Calculations on an In atom (with a share of the trapped electrons; neighbours O at 2.08 and 2.13 Å; nearest metal Zn at 2.86 Å; 3.28 Å from the defect) at interstitial H (charge -1; as a hydroxyl; nearest metals Ga at 2.5 Å, Zn at 2.6 Å, Zn at 2.6 Å, Zn at 2.9 Å and Ga at 2.9 Å) in amorphous oxide with a metal composition of In:Ga:Zn = 1:1:4 with r²SCAN ΔSCF (remark: not checked against measurements; a learned potential made the glass; it may ionize in a larger cell; metals trap two of the electrons, and in HSE06 such forms are almost never as stable as charge +1; without the cell's charged background, about 0.2 eV higher per unit of positive charge) yield a core-level In 3d binding-energy shift (relative to its element's mean in the defect-free film) of -0.70 eV. Calculations on an In atom (with a share of the trapped electrons; neighbours O at 2.06, 2.14 and 2.17 Å; nearest metal In at 2.84 Å; 1.57 Å from the defect) at an O vacancy with one H 4.2 Å away (charge -1; as H on metal; the missing O was bonded to 2 In and 1 Zn; the metals nearest to the vacant site are In at 1.6 Å, In at 1.8 Å, Zn at 2.2 Å, Zn at 2.6 Å and In at 3.4 Å) in low-density a-InGaZnO4 model with ρ = 5.24 g·cm⁻³ with r²SCAN ΔSCF (remark: not checked against measurements; a learned potential made the glass; metals trap two of the electrons, and in HSE06 such forms are almost never as stable as charge +1; without the cell's charged background, about 0.2 eV higher per unit of positive charge) yield a core-level In 3d binding-energy shift (relative to its element's mean in the defect-free film) of -0.46 eV. Calculations on an In atom (neighbours O at 2.13, 2.17, 2.20, 2.34 and 2.42 Å; H at 1.80 Å; nearest metal In at 3.23 Å; 1.8 Å from the defect) at an O vacancy holding two H (charge 0; as two H on metals; the missing O was bonded to 3 In; nearest metals In at 2.0 Å, In at 2.3 Å, In at 2.5 Å, Zn at 2.9 Å and In at 3.4 Å) in In-Zn-O in the amorphous phase (In:Zn at. ratio 5:1) with r²SCAN ΔSCF (remark: not checked against measurements; a learned potential made the glass) yield a core-level In 3d binding-energy shift (relative to its element's mean in the defect-free film) of 0.07 eV. Calculations on an In atom (with a share of the trapped electrons; neighbours O at 2.18, 2.20, 2.28, 2.45 and 2.45 Å; nearest metal Ga at 2.65 Å; 4.14 Å from the defect) at interstitial H (charge -1; as a hydroxyl; nearest metals Ga at 2.4 Å, Zn at 2.6 Å, In at 2.8 Å, Ga at 3.0 Å and Ga at 3.1 Å) in amorphous oxide with a metal composition of In:Ga:Zn = 2:3:1 with HSE06 ΔSCF on r²SCAN geometries (remark: not checked against measurements; a learned potential made the glass; metals trap two of the electrons, and in HSE06 such forms are almost never as stable as charge +1; includes a lasting rearrangement of the glass; without the cell's charged background, about 0.2 eV higher per unit of positive charge) yield a core-level In 3d binding-energy shift (relative to its element's mean in the defect-free film) of -0.12 eV. Calculations on an In atom (neighbours O at 2.09, 2.09, 2.16, 2.20, 2.33 and 2.43 Å; nearest metal Ga at 3.33 Å) in In-Ga-O in the amorphous phase (In:Ga at. ratio 3:1) (defect-free, quenched sample 7) with r²SCAN ΔSCF (remark: not checked against measurements; a learned potential made the glass) yield a core-level In 3d binding-energy shift (relative to its element's mean in the defect-free film) of -0.11 eV. With HSE06 ΔSCF, we obtain for an In atom (bonded to 7 O at 2.14 to 2.50 Å; 3.0 Å from the defect's centre; 1.7 Å into the amorphous InGa3Zn2O8 from the interface) at a Ga vacancy with added 3 H (charge 0; 2.5 Å into the amorphous InGa3Zn2O8 from the interface) in a stack of amorphous HfO2/amorphous InGa3Zn2O8 heterostructure (remark: atoms' shifts narrowly missed their lab check; one small model of the interface) a core-level In 3d binding-energy shift (relative to the same atom without the defect) of 0.09 eV. With HSE06 ΔSCF on r²SCAN geometries, we obtain for an In atom (neighbours O at 2.05, 2.09, 2.18, 2.29 and 2.34 Å; nearest metal In at 3.20 Å; 2.47 Å from the defect) at an O vacancy (charge +2; the missing O was bonded to 4 In and 1 Zn; nearest metals In at 2.3 Å, In at 2.3 Å, Zn at 2.4 Å, In at 2.4 Å and In at 2.5 Å) in In-Zn-O in the amorphous phase (In:Zn at. ratio 2:1) (remark: not checked against measurements; a learned potential made the glass; without the cell's charged background, about 0.2 eV higher per unit of positive charge) a core-level In 3d binding-energy shift (relative to its element's mean in the defect-free film) of 0.75 eV. Calculations on an In atom (neighbours O at 2.03, 2.12, 2.12, 2.25 and 2.31 Å; nearest metal Ga at 2.99 Å; 2.46 Å from the defect) at an O vacancy (charge +2; the missing O was bonded to 3 In and 1 Ga; nearest metals In at 2.4 Å, In at 2.5 Å, In at 2.5 Å, Ga at 2.5 Å and Ga at 3.2 Å) in amorphous oxide with a metal composition of In:Ga:Zn = 1:4:1 with r²SCAN ΔSCF (remark: not checked against measurements; a learned potential made the glass; includes a lasting rearrangement of the glass; without the cell's charged background, about 0.2 eV higher per unit of positive charge) yield a core-level In 3d binding-energy shift (relative to its element's mean in the defect-free film) of 0.18 eV. Calculations on an In atom (bonded to 5 O at 2.05 to 2.21 Å; 5.7 Å from the defect's centre; 3.4 Å into the amorphous InGaZnO4 from the interface) at an O vacancy with added H (charge +3; 0.6 Å into the amorphous InGaZnO4 from the interface) in a stack of a-SiO2-coated a-InGaZnO4 (model structure 2) with HSE06 ΔSCF (remark: atoms' shifts narrowly missed their lab check; one small model of the interface; includes a wider rearrangement of the stack; atoms move off their sites; the passivant doesn't stay bonded at the defect) yield a core-level In 3d binding-energy shift (relative to the same atom without the defect) of 0.78 eV. With r²SCAN ΔSCF, we obtain for an In atom (neighbours O at 2.04, 2.06, 2.18, 2.19 and 2.22 Å; nearest metal Zn at 3.12 Å; 2.68 Å from the defect) at interstitial H (charge +1; as a hydroxyl; nearest metals Zn at 2.5 Å, In at 2.7 Å, Zn at 2.7 Å, In at 2.8 Å and In at 3.5 Å) in amorphous In-Ga-Zn oxide (In:Ga:Zn = 2:1:2) (remark: not checked against measurements; a learned potential made the glass; includes a lasting rearrangement of the glass; without the cell's charged background, about 0.2 eV higher per unit of positive charge) a core-level In 3d binding-energy shift (relative to its element's mean in the defect-free film) of 0.42 eV. With r²SCAN ΔSCF, we obtain for an In atom (neighbours O at 2.09, 2.13, 2.13, 2.16, 2.41 and 2.62 Å; nearest metal In at 3.06 Å; 2.49 Å from the defect) at an O vacancy (charge +2; the missing O was bonded to 4 In; nearest metals In at 2.3 Å, In at 2.5 Å, In at 2.5 Å, In at 2.7 Å and In at 3.7 Å) in In2O3 in the amorphous phase (remark: not checked against measurements; a learned potential made the glass; without the cell's charged background, about 0.2 eV higher per unit of positive charge) a core-level In 3d binding-energy shift (relative to its element's mean in the defect-free film) of 0.40 eV. With HSE06 ΔSCF on r²SCAN geometries, we obtain for an In atom (with a share of the trapped electrons; neighbours O at 2.08, 2.14, 2.23 and 2.28 Å; nearest metal In at 2.76 Å; 2.11 Å from the defect) at an O vacancy with one H 3.6 Å away (charge -1; as H on metal; the missing O was bonded to 2 In and 1 Zn; the metals nearest to the vacant site are In at 1.6 Å, In at 2.1 Å, In at 2.2 Å, Zn at 2.6 Å and Zn at 3.1 Å) in amorphous oxide with a metal composition of In:Ga:Zn = 3:1:1 (remark: not checked against measurements; a learned potential made the glass; it may ionize in a larger cell; metals trap two of the electrons, and in HSE06 such forms are almost never as stable as charge +1; without the cell's charged background, about 0.2 eV higher per unit of positive charge) a core-level In 3d binding-energy shift (relative to its element's mean in the defect-free film) of -0.44 eV.